| Crystal | Symmetry | Theory | Average Ti-site bond length (first coordination sphere) [angstrom] |
|---|---|---|---|
| Ti2H | C2/m | r²SCAN | 2.092 |
| PbTi4O9 | C2 | HSE06 | 1.877 |